Ti3Ge (Pm-3n) / hybrid DFT (HSE06) / enthalpy of formation -0.40 eV per atom
SnGe2C5 (R3m) / SevenNet-l3i5 (machine-learned potential) / enthalpy of formation 1.01 eV per atom
Sc2AlN3 (No. 12) / DFT (PBEsol) / minimum optical phonon frequency ω_min at the Γ point (imaginary modes negative) 161.4 cm^-1 / isotropic average of the lattice thermal conductivity tensor at 300 K 10.64 W/m·K / direction-averaged lattice contribution to the thermal conductivity at 300 K with every element isotopically pure 10.65 W/m·K
Mg3HgTe4 (No. 215), at 8 GPa / rev-vdW-DF2 (remark: without LO-TO splitting) / highest phonon wavenumber at q = 0 (without LO–TO splitting) 323 cm^-1